Simulation summary

Formula & Space group & Functional & R2SCAN gap without the coupling [eV] \\
\hline
Tl2BiP2S7 & C2/c, No. 15 & r²SCAN & 2.31 \\